crystal & symmetry & system & method & remark & result \\
\hline
Li₂AgF₃ & P-3m1, No. 164 & - & r2SCAN meta-GGA & - & V/N 9.9 A^3/atom \\
Cs2SnClBr5 & I4mm & - & PET-OMat-S (machine-learned potential) & without LO-TO splitting & highest-frequency Γ mode without LO–TO splitting 257 cm⁻¹ \\
Nb₂Ru₃Co & R-3m, No. 166 & - & MACE-MPA-0 (machine-learned potential) & - & E_f -0.09 eV/atom \\
Cs2GeCl3Br & I4mm & on the lattice of Cs2SnCl3Br & r2SCAN meta-GGA & - & calculated smallest direct gap 2.108 eV \\
NbNi5 & C2/m & - & MACE-MPA-0 (machine-learned potential) & - & bulk modulus 213 GPa \\
3R graphite (C) & - & under uniaxial strain of +1.5% in the [11-20] direction, other dimensions fixed & DFT-LDA & - & E_strain 5.349 meV/atom; uniaxial normal stress (compression negative) 16.32 GPa \\
cubic Laves phase ScCo₂ & - & - & r2SCAN meta-GGA & - & density of states within about 0.2 eV of the Fermi energy 0.980 states/eV per atom; spin polarization near the Fermi level -60.73 %; maximum local spin moment 1.504 μB \\
V₄AuAlC₂ & P-6m2, No. 187 & - & OFR2 & - & density of states within about 0.2 eV of the Fermi energy 0.512 states/eV per atom \\
NaLiZnTe₂ & P3m1, No. 156 & - & HSE06 hybrid DFT & - & CBM effective mass 0.14 m₀ \\
TaWMo2S8 & P3m1 & - & rVV10 & - & calculated E_g 0.00 eV \\
TaRu₂Co & Pmm2, No. 25 & - & optB88-vdW & doubtful: it includes the strain energy of another functional's geometry & E_f -0.21 eV/atom \\
CoCr2Se4 & C2/m & +3% biaxial strain in the (001) plane, other dimensions held & DFT (PBEsol) & - & magnetic moment per atom 1.00 μB/atom \\
CsCl-type FeAl & - & sheared by +4.5% between the [001] and [110] axes & PBEsol+DMFT & - & largest local d moment surviving at long times in the paramagnet 0.589 μB; largest instantaneous d-electron local moment 1.728 μB; quasiparticle mass renormalization 1.730 \\
CaCu₂In & R-3m, No. 166 & - & DFT (PBEsol) & - & bulk modulus 50 GPa \\
HfGe3O8 & P-1 & P-1 order with 41% unlike pairs & PBEsol0 & - & calculated E_g 5.22 eV \\
Nd₂AlNO₃ & I4mm, No. 107 & - & MS-B86bl & doubtful: the cell isn't fully relaxed & maximum local spin moment 2.721 μB \\
HfSnS₂Se₂ & C2/m, No. 12 & - & DFT-LDA & - & E_f -0.89 eV/atom \\
TiSiP & P4/nmm, No. 129 & under uniaxial strain of +1.5% in the [110] direction & r2SCAN meta-GGA & - & unit cell dimension a 3.410 angstrom; unit-cell parameter c 7.690 angstrom; theoretical density 3.971 g/cm^3; average nearest-neighbour interatomic distance 2.497 angstrom; shortest center-to-vertex distance in the Si coordination polyhedron 2.392 angstrom; longest Si bond length in the first coordination shell 2.695 angstrom \\
Zr₃Ir₂Cu & Cmmm, No. 65 & - & SevenNet-l3i5 (machine-learned potential) & doubtful: it relaxed to a cell whose proportions differ from the given one's by over 8% & E_f -0.58 eV/atom \\
LiLu₂NbO₆ & P2₁/c, No. 14 & biaxially strained by +1.6% in the (010) plane & r2SCAN meta-GGA & - & CBM effective mass 1.45 m₀ \\
Mg2HfTiN4 & P1 & - & r2SCAN+rVV10 & doubtful: it includes the strain energy of another functional's geometry & energy difference ΔE with respect to the P2/m ordered configuration -4.571 meV/atom \\
SnSeO5 & C2/c & at 3 GPa & HSE06 hybrid DFT & - & calculated E_g 3.80 eV \\
Ti3V2N4 & C2/m & - & DFT (PBEsol) & - & E_f -1.63 eV/atom \\
Pt₆TeSe₇ & Cm, No. 8 & - & rev-vdW-DF2 & doubtful: it includes the strain energy of another functional's geometry & E_f -0.30 eV/atom \\